Formula  Symmetry  Theory  Result
ordered Ba4.5Ca1.5La2Fe4O15  P1  r²SCAN+U shifted to the HSE06 gap  index of refraction at 589 nm along a principal axis tilted 3° from a 2.04; n(589 nm) at 13° from the b axis 2.07; RI at 589 nm (43° from the c axis) 2.07
TlPdUSe3  Cmcm  r²SCAN+rVV10 shifted to the HSE06 gap  n_a(589 nm) 3.36; refractive index along the b axis at 589 nm 3.16; refractive index for 589 nm light polarised parallel to the c-axis 3.26
C13H14BrNO2S2  P-1  r²SCAN+rVV10 shifted to the HSE06 gap  n(589 nm) at 53° from the b axis 1.73; RI at 589 nm (19° from the c axis) 1.98; index of refraction at 589 nm along a principal axis tilted 19° from a 2.08
Rb3NpO4(OH)2·3H2O  C2/c  r²SCAN shifted to the HSE06 gap+SOC  index of refraction at 589 nm along a principal axis tilted 7° from a 1.59; refractive index along the b axis at 589 nm 1.69; refractive index at 589 nm nearly normal to the ab plane 1.74